First-principles data

Pd3P2S8 [P-3m1], neutral P vacancy, 26-atom cell by DFT (PBE) (remark: doubtful: the moment doesn't fit the electron count, so bands are partly filled on this k-mesh) => net spin moment of the cell 0.863 μB, largest spin moment on one atom 0.202 μB
InBAlAs₃ [Imm2], (100) surface plane, 7.6 Å film by revPBE+D3(BJ) (remark: doubtful: it includes the strain energy of another functional's geometry) => surface energy 0.89 J/m²